Computed values

ωB97M-V//ωB97X-D3(BJ) gives the gas-phase oxidative addition of CH3CH2I to Co(CO)3 to form Co(C2H5)I(CO)3 (remark: this method missed its lab check on activation energies; backside and radical paths weren't searched) an activation enthalpy at 298 K relative to the separated reactants on the doublet surface of 63.6 kJ mol⁻¹. CCSD(T)//ωB97X-D3(BJ) gives the ligand redistribution ZrCl4(g) + Si2H6(g) → ZrHCl3(g) + SiH3SiH2Cl(g) (remark: not checked against measurements; the saddle lies below the separated products; its basis overbinds saddles with such heavy atoms, so the barrier is probably too low) an enthalpic barrier at 298 K from infinitely separated reactants along the singlet reaction path of 111.9 kJ mol⁻¹. ωB97M-V//ωB97X-D3(BJ) predicts that the gas-phase reaction CH3CH2SH + SiH(NH2)3 → H2 + Si(NH2)3(SCH2CH3) (second reactant: a molecular model of a hydride on nitride; surface modeled: silicon nitride) (remark: not checked against measurements) has an enthalpic barrier at 298 K from infinitely separated reactants along the singlet reaction path of 154.2 kJ mol⁻¹. r²SCAN-D4//ωB97X-D3(BJ) predicts that the gas-phase reaction MoOF4 + C6H5OH → MoO(OC6H5)F3 + HF (second reactant: a molecular model of a phenolic hydroxyl; surface modeled: an oxidised carbon mask, or a resist) (remark: not checked against measurements) has an enthalpic barrier at 298 K from infinitely separated reactants along the singlet reaction path of 10.4 kJ mol⁻¹. PW6B95-D3(BJ)//ωB97X-D3(BJ) gives the gas-phase reaction Si(CH3)2(N(CH3)2)2 + SiCl(OSiH3)3 → SiCl(CH3)2(N(CH3)2) + Si(OSiH3)3(N(CH3)2) (second reactant: a molecular model of a chloride; surface modeled: silica) (remark: not checked against measurements; part of the path wasn't followed, so the barrier may be higher) an enthalpic barrier at 298 K from infinitely separated reactants along the singlet reaction path of 72.7 kJ mol⁻¹. PBE0-D3(BJ) gives the gas-phase reaction AlMe2(NHMe) → AlHMe2 + HN=CH2 (remark: not checked against measurements; the saddle lies below the separated products) an enthalpy of activation, ΔH‡, at T = 298 K for one step of 161.6 kJ mol⁻¹ and an entropy of activation at 298 K and 1 bar (one step) of -18 J/(mol K). ωB97M(2)//PBE0-D3(BJ) predicts that the gas-phase reaction Si(OMe)4 + H2S → Si(OMe)3(SH) + MeOH (remark: not checked against measurements; the barrier from the reactants' complex may be much higher) has a one-step activation enthalpy at 298 K relative to the separated reactants of 128.7 kJ mol⁻¹. rev-vdW-DF2//PBE0-D3(BJ) gives the gas-phase reaction SiI3OCH3 → SiHI3 + HCHO (remark: the same calculation in ωB97M-V missed its lab check on main-group barriers) a ΔH‡ at 298 K for one step of 290.4 kJ mol⁻¹. ωB97M(2)//PBE0-D3(BJ) predicts that the gas-phase reaction ZnH(iBu) → ZnH2 + Me2C=CH2 (remark: not checked against measurements) has an enthalpy of activation, ΔH‡, at T = 298 K for one step of 169.4 kJ mol⁻¹. PW6B95-D3(BJ)//ωB97X-D3(BJ) predicts that the ligand redistribution SiCl4(g) + BH3(g) → SiHCl3(g) + BH2Cl(g) (remark: not checked against measurements) has an enthalpic barrier at 298 K from infinitely separated reactants along the singlet reaction path of 43.9 kJ mol⁻¹. CCSD(T)//ωB97X-D3(BJ) gives the gas-phase reaction HF + cyclo[OSiH2OSiH2OSiH2OSiH2] → HOSiH2OSiH2OSiH2OSiH2F (second reactant: a molecular model of a siloxane ring of four Si; surface modeled: silica) (remark: not checked against measurements) an enthalpic barrier at 298 K from infinitely separated reactants along the singlet reaction path of 76.2 kJ mol⁻¹. PW6B95-D3(BJ)//ωB97X-D3(BJ) predicts that the gas-phase oxidative addition Ir(C2H4)Cp + H2O → IrH(C2H4)Cp(OH) (remark: the same calculation in ωB97M-V missed its lab check on activation energies) has an enthalpic barrier at 298 K from infinitely separated reactants along the singlet reaction path of 10.7 kJ mol⁻¹. ωB97M-V//PBE0-D3(BJ) gives the gas-phase reaction Al(NEtMe)3 + NH3 → Al(NH2)(NEtMe)2 + HNEtMe (remark: not checked against measurements; the saddle lies below the separated products; the reactants first form a complex; the barrier from the reactants' complex may be much higher) a one-step activation enthalpy at 298 K relative to the separated reactants of -32.3 kJ mol⁻¹, a Gibbs free energy of activation at 298 K and 1 bar (one step, relative to separated reactants) of 16 kJ mol⁻¹, a Gibbs free energy of activation at 500 K and 1 bar (one step, relative to separated reactants) of 49 kJ mol⁻¹ and a Gibbs free energy of activation at 700 K and 1 bar (one step, relative to separated reactants) of 82 kJ mol⁻¹. CCSD(T)//PBE0-D3(BJ) gives the gas-phase reaction InMe2Cl + H2O → InMeCl(OH) + CH4 (remark: not checked against measurements; the barrier from the reactants' complex may be much higher) a one-step activation enthalpy at 298 K relative to the separated reactants of 63.7 kJ mol⁻¹. CCSD(T)//PBE0-D3(BJ) predicts that the gas-phase reaction As(OiPr)3 + H2O → As(OH)(OiPr)2 + iPrOH (remark: not checked against measurements; the barrier from the reactants' complex may be much higher) has a one-step activation enthalpy at 298 K relative to the separated reactants of 103.1 kJ mol⁻¹. PBE0-D3(BJ)//ωB97X-D3(BJ) gives the gas-phase protolysis TiI4 + HCl → TiClI3 + HI (remark: the same calculation in ωB97M-V missed its lab check on activation energies) an enthalpic barrier at 298 K from infinitely separated reactants along the singlet reaction path of 41.3 kJ mol⁻¹. CCSD(T)//ωB97X-D3(BJ) predicts that the homogeneous gas reaction of RhCl(CO) with N2O yielding RhOCl(CO) and N2 by transfer of an oxygen atom (remark: the same calculation in ωB97M-V missed its lab check on activation energies; its basis overbinds saddles with such heavy atoms, so the barrier is probably too low) has a ΔH‡ (298 K, triplet path, vs. separated reactants) of 85.4 kJ mol⁻¹. r²SCAN-D4//ωB97X-D3(BJ) predicts that the ligand redistribution AlH(CH3)2(g) + SiH2Cl2(g) → Al(CH3)2Cl(g) + SiH3Cl(g) (remark: not checked against measurements) has an enthalpic barrier at 298 K from infinitely separated reactants along the singlet reaction path of -19.5 kJ mol⁻¹. ωB97M-V//ωB97X-D3(BJ) gives the gas-phase reaction Al(CH3)3 + Si(OH)(OSiH3)3 → Al(CH3)2(OH) + Si(CH3)(OSiH3)3 (second reactant: a molecular model of a lone silanol; surface modeled: silica) (remark: not checked against measurements) an enthalpic barrier at 298 K from infinitely separated reactants along the singlet reaction path of 13.1 kJ mol⁻¹. r²SCAN-D4//ωB97X-D3(BJ) predicts that the ligand redistribution MoOCl3(g) + SiH2I2(g) → MoOCl2I(g) + SiH2ClI(g) (remark: not checked against measurements) has an activation enthalpy at 298 K relative to the separated reactants on the doublet surface of 23.2 kJ mol⁻¹. ωB97M-V//PBE0-D3(BJ) gives the gas-phase reaction CrCp2 + H2O → CrCp(OH) + CpH (remark: not checked against measurements; unsure, as CCSD(T) disagrees; a ground state's spin is unsure; the products need a change of spin; the barrier from the reactants' complex may be much higher) a one-step activation enthalpy at 298 K relative to the separated reactants of 139.4 kJ mol⁻¹, a Gibbs free energy of activation at 298 K and 1 bar (one step, relative to separated reactants) of 185 kJ mol⁻¹, a Gibbs free energy of activation at 500 K and 1 bar (one step, relative to separated reactants) of 215 kJ mol⁻¹ and a Gibbs free energy of activation at 700 K and 1 bar (one step, relative to separated reactants) of 245 kJ mol⁻¹. PBE0-D3(BJ) gives the gas-phase reaction ZrEt4 + H2S → ZrEt3(SH) + C2H6 (remark: not checked against measurements; the barrier from the reactants' complex may be much higher) a one-step activation enthalpy at 298 K relative to the separated reactants of -6.8 kJ mol⁻¹ and an entropy of the transition state relative to the separated reactants at 298 K and 1 bar, single step of -184 J/(mol K). CCSD(T)//ωB97X-D3(BJ) predicts that the protonolysis reaction HfCl4(g) + H2O2(g) → Hf(OOH)Cl3(g) + HCl(g) (remark: the same calculation in ωB97M-V missed its lab check on activation energies; the saddle lies below the separated products; its basis overbinds saddles with such heavy atoms, so the barrier is probably too low) has an enthalpic barrier at 298 K from infinitely separated reactants along the singlet reaction path of -9.8 kJ mol⁻¹. r²SCAN-D4//PBE0-D3(BJ) predicts that the gas-phase reaction Zr(OMe)4 + HF → ZrF(OMe)3 + MeOH (remark: not checked against measurements; the saddle lies below the separated products; the reactants first form a complex; the barrier from the reactants' complex may be much higher) has a one-step activation enthalpy at 298 K relative to the separated reactants of -53.6 kJ mol⁻¹.